{"compound": "AuRb₃Br₂", "space_group": "Immm", "method": "DD-r2SCANH", "theoretical band gap [eV]": 5.20}
{"compound": "Cu8Al", "system": "(100) film, about 8 Å thick ({110} on the underlying cubic axes)", "method": "DFT-PBEsol", "remark": "doubtful", "work function [eV]": 4.59}
{"compound": "NiPt₂TiZr₂", "space_group": "P2₁/m", "method": "DFT-r2SCAN", "remark": "doubtful: the cell and its end members may not have kept one structure", "energy of mixing from Ti3Pt2Ni and Zr3Pt2Ni in the P21/m structure [meV/atom]": 17.58}
{"compound": "Sn₂Zn₂LaMg₂", "system": "thin (112̄0)-oriented layer, thickness t ≈ 9 Å (ordered-cell indices), Cd substitution at the outermost Mg sites", "method": "DFT-r2SCAN", "remark": "doubtful: the cells may differ in a second way, such as a distortion that only some of them made, so their differences needn't come from the stated change", "work function [eV]": 4.06}
{"compound": "HfPo(101̄0)", "space_group": "P6₃/mmc", "system": "9.6 Å slab", "method": "HSEsol", "theoretical band gap [eV]": 0.00}
{"compound": "BiSeO₃Cl", "space_group": "P2₁2₁2₁", "system": "V_O⁰ center (site 3 of 3), 24-atom cell, chemical potentials of the pure elements", "method": "DFT-HSE06", "defect formation energy [eV]": 2.43}
{"compound": "Ir₂V(101)", "space_group": "I4₁/amd", "system": "11.2 Å slab", "method": "vdW-DF2", "net moment [μB per atom]": 0.01}
{"compound": "WMo", "system": "(111) film, about 7 Å thick, with Ta for the outermost W", "method": "optB86b-vdW", "work function [eV]": 3.96}
{"compound": "CoIr₂V", "space_group": "P4/mmm", "system": "Nb_V center, substitution level 1/8", "method": "DFT-PBEsol", "density of states within about 0.4 eV of the Fermi level [states/eV per atom]": 0.699}
{"compound": "SrMgAu5", "space_group": "I-4m2", "system": "(100) surface, 7.1 Å film", "method": "HSE12", "theoretical band gap [eV]": 0.00}
{"compound": "CuLaMg₄", "space_group": "P6̄2m", "system": "Ca_Mg center (next to 2 Cu, 2 La and 8 Mg), substitution level 1/24", "method": "DFT-HSE06", "substitution energy [eV]": 0.65}
{"compound": "Al₄CuPt(100)", "space_group": "C2/m", "system": "20.2 Å slab", "method": "r2SCAN+D3(BJ)-ATM", "density of states within about 0.2 eV of the Fermi level [states/eV per atom]": 0.358}
{"compound": "BaRh4O8", "space_group": "R-3m", "system": "Se substituting for O (site 1 of 2), 1 in 16", "method": "DFT (LDA)", "remark": "doubtful: it includes the strain energy of another functional's geometry", "substitution energy [eV]": 1.68}
{"compound": "TaScMg", "space_group": "Fmm2", "method": "PET-OMat-S (machine-learned potential)", "volume [Å³ per atom]": 21.0}
{"compound": "FeMo₂Ta₃(110)", "space_group": "P4/mmm", "system": "6.7 Å slab", "method": "DFT-HSE06", "remark": "doubtful: it includes the strain energy of another functional's geometry", "surface energy [J/m²]": 2.93}
{"compound": "Nb₃TaLi₃CsS₁₂", "space_group": "R3̄", "method": "MACE-MPA-0 (machine-learned potential)", "volume [Å³ per atom]": 20.6}
{"compound": "CrSbSe", "space_group": "P2₁3", "method": "DFT-PBEsol", "theoretical band gap [eV]": 0.59}
{"compound": "CsHSe", "space_group": "R3m", "system": "Te_Se center, substitution level 1/16", "method": "sX-LDA", "theoretical widest gap near the Fermi level [eV]": 3.168, "theoretical gap between filled and empty levels [eV]": 3.168}
{"compound": "Ni₃RhGe₄", "space_group": "Pm", "system": "V_Rh⁰ center, supercell of 32 atoms", "method": "DFT-HSE06", "density of states within about 0.4 eV of the Fermi level [states/eV per atom]": 0.222}
{"compound": "CdZn₃Ge₄N₈", "space_group": "P1", "method": "vdW-DF-C09", "mean electron mass [electron masses]": 0.17}
{"compound": "AuHfN", "system": "thin (010)-oriented layer, ~10 Å thick, indexed on the ordered crystal's axes", "method": "HISS", "density of states within about 0.2 eV of the Fermi level [states/eV per atom]": 0.261}
{"compound": "TaNbMo2", "space_group": "Cmm2", "system": "(010) surface, 11.4 Å film", "method": "r2SCAN+SOC", "remark": "doubtful: it includes the strain energy of another functional's geometry", "surface energy [J/m²]": 2.69}
{"compound": "SrHN", "space_group": "Cmcm", "system": "(001) surface, 13.6 Å film", "method": "DFT-r2SCAN", "ionization potential [eV]": 2.69}
{"compound": "ZnHgTe₂", "space_group": "C222", "system": "V_Te⁰ center (site 2 of 2), 24-atom cell, chemical potentials of the pure elements", "method": "N12", "remark": "doubtful: it includes the strain energy of another functional's geometry", "defect formation energy [eV]": 1.80}
{"compound": "ZnAg₂SiO₄", "space_group": "Pc", "system": "As_Si center, substitution level 1/4", "method": "r2SCAN+rVV10", "substitution energy [eV]": 5.24}
{"compound": "Ta5Mo", "space_group": "P-3m1", "system": "(10-10) surface, 15.9 Å film", "method": "DFT-HSE06", "work function [eV]": 3.71}
{"compound": "Ga₄In₄SeTe₇", "space_group": "Pm", "system": "Al_Ga center (site 2 of 4), substitution level 1/8", "method": "r2SCAN+D3(BJ)", "theoretical widest gap near the Fermi level [eV]": 0.597, "theoretical gap between filled and empty levels [eV]": 0.597}
{"compound": "AlZnPtRu", "space_group": "F4̄3m", "method": "BEEF-vdW", "density of states within about 0.4 eV of the Fermi level [states/eV per atom]": 0.333}
{"compound": "Hf₂YN₃", "space_group": "C2/m", "system": "C_N center (site 1 of 2), substitution level 1/15", "method": "DFT-r2SCAN", "substitution energy [eV]": 1.52}
{"compound": "Zn₃Mg₂Te₅(100)", "space_group": "I4̄m2", "system": "8.8 Å slab", "method": "DFT (LDA)", "ionization potential [eV]": 5.64}
{"compound": "TaNi3", "space_group": "P63/mmc", "system": "Mo substituting for Ta, 1 in 6", "method": "DFT-r2SCAN", "substitution energy [eV]": 1.30}
{"compound": "PdK₂F₃Cl", "space_group": "Amm2", "system": "In_Pd center, substitution level 1/4", "method": "AM05", "theoretical gap between filled and empty levels [eV]": 0.639}